Calculated properties

bare Co(0001), surface Co atom (bonded to 9 Co, and to O and Mo of the adsorbate; 0.1 Å below the adsorbate-free surface's top heavy atom) beside the adsorbed product of the step MoO2Cl* → MoO2* + Cl* (earlier: MoO2Cl2 dissociates at its bond to Cl), coverage 1.19 per nm² by r2SCAN ΔSCF on r2SCAN+rVV10 geometries (remark: its lab check passed, but had no case like this; its calibration, in a metal, may not carry over; the product may have lower forms; about the mean of a spin-split line) -> binding energy Eb of the cobalt 2p3/2 level with respect to the Fermi energy after calibration to one experimental line 778.41 eV
the reaction HCl* → Cl* + H* on Mo(321) by RPBE//rev-vdW-DF2 (remark: no saddle, as the path falls straight to the products; the top lies below the separated reactants or products) -> activation energy along the proposed path, from the adsorbed reactant -0.01 eV, apparent barrier along the proposed path, referenced to the gas-phase reactant 0.02 eV
aqueous cleavage of the Si-O bond of Si(OH)3-OAs(OH)2 (a cluster model of arsenic-doped oxide) by water, competing associative path, not the lowest found, 3 extra explicit waters, pure water by ωB97M-V/SMD//B3LYP-D4 (remark: this method missed its lab check) -> Δ‡G at 25 °C (greatest increase from the reactants or any preceding local minimum) 83.2 kJ mol⁻¹
Y2Ni12As7 (P-6), r2SCAN-relaxed structure by HSE06 + Boltzmann transport with a constant mean free path (remark: the same calculation in r2SCAN missed its lab check; so anisotropic that a polycrystal's value can lie far from the mean) -> Hall carrier concentration nH at 295 K (from the magnitude of the mean RH) 0.937 ×10²² cm⁻³, 295 K Hall mobility per nm of MFP 2.53 cm²/Vs